DFT results

Calculations on Cd substituting for Ga in Gd3GaO (C222) (1 in 6) with HSE06 yield a net spin moment of the cell of 0.249 μB and a largest spin moment on one atom of 7.097 μB.